| compound | symmetry | case | theory | remark | result |
|---|---|---|---|---|---|
| galena (lead monosulfide) | - | Pt in an interstitial position (Pt_i), with the pure elements as reservoirs | rev-vdW-DF2 with HSE06 band edges | a lower state may be missing; not checked against measurements | defect formation energy E^f for a mid-gap Fermi level 1.35 eV; equilibrium charge state for a mid-gap Fermi level 0.00 e |
| m-zirconium(IV) oxide | - | Si–Ti complex (Si_Zr–Ti_Zr), in its lowest form at each charge | HSE06 hybrid DFT | not checked against measurements | trap level E_t − E_v (−/0) 3.67 eV; pressure coefficient of ε(0/-1) − E_V 14 meV/GPa; linear pressure coefficient of E_CBM − ε(0/-1) -18 meV/GPa |
| beta-Ga2O3 | C2/m | Li on Ga's site next to interstitial H, charge +1, spin 1, on the Ga site with 4 O at a mean 1.84 Å, about Cs symmetry, nucleus: Ga with 4 O at 1.83 to 1.86 Å, 3.26 Å from the atom with the most spin, mean of 2 alike | DD-PBE0 on HSE06 geometries | the isotropic part lacks core polarization | Fermi contact term for ⁶⁹Ga -9.47 MHz; ⁶⁹Ga anisotropic hyperfine parameter b (A∥ = a + 2b) 0.28 MHz |
| CuAu-ordered GaAlAs2 | P-4m2 | Co on Ga's site, an ordered alloy | r2SCAN meta-GGA | - | cobalt Bader net charge at a total defect charge of -1 0.56 e |
| clean hexagonal 4H-SiC(11-20) | - | N atom (in C4H12NSi; bonded to 2 C and Si, and to Si of the surface) of reacted SiMe3(NMe2) (split into C4H12NSi (on C and Si) and CH3 (on Si)), coverage 0.93 per nm² | r²SCAN+rVV10 | other products may be lower | minimum bond distance r_min(N–C) 1.50 Å; length of the longest nitrogen–carbon bond 1.51 Å; N–Si bond length 1.90 Å; d(N–Si_surf) 1.93 Å; height along the surface normal, measured from the adsorbate-free slab's topmost heavy atom 1.7 Å |
| CH3CHCC(ads) → CH3CCC(ads) + H(ads) on CoSi2(110) with mixed Co/Si termination | - | - | harmonic transition-state theory on rev-vdW-DF2 | this method missed its lab check on barriers | log10 k_fwd (s⁻¹) at 200 °C 7.4; log10 k_fwd (s⁻¹) at 300 °C 8.4; log10 k_fwd (s⁻¹) at 400 °C 9.2; log₁₀(k_−1/s⁻¹), reverse step, per site with θ = 1 for each reacting adsorbate, T = 300 °C 7.0 |
| conversion of adsorbed CH3C and adsorbed oxygen into adsorbed CH2C and adsorbed OH on Rh(100) | - | - | harmonic transition-state theory on rev-vdW-DF2 | this method missed its lab check on barriers | log10 of the forward rate constant in s⁻¹ at 200 °C, per site at unit coverages -0.6; log10 of the forward rate constant in s⁻¹ at 300 °C, per site at unit coverages 1.5; log10 of the forward rate constant in s⁻¹ at 400 °C, per site at unit coverages 3.1; log₁₀(k_−1/s⁻¹), reverse step, per site with θ = 1 for each reacting adsorbate, T = 300 °C 3.5 |
| anatase titanium(IV) oxide | - | Ni-for-Ti substitution (Ni_Ti), charge -1, spin 1/2, about D2d symmetry, nucleus: Ni with 6 O at 1.85 to 1.99 Å, part of the defect and with the most spin | DD-PBE0 on HSE06 geometries | transition-metal guests' couplings missed their lab check; the orbital term is left out, and may be large | ⁶¹Ni anisotropic hyperfine interaction constant b (A_∥ = a + 2b) 75.6 MHz |